Simulation summary

Task: estimate the r2SCAN with spin–orbit coupling result for potassium sodium aluminum antimonide (K6Na3AlSb4) [No. 194].
Answer: spin splitting of the valence band 0.00 meV, valence-band spin-splitting strength α_v 0.00 eV Å, conduction band spin-splitting energy 0.00 meV and conduction-band spin-splitting constant α 0.00 eV Å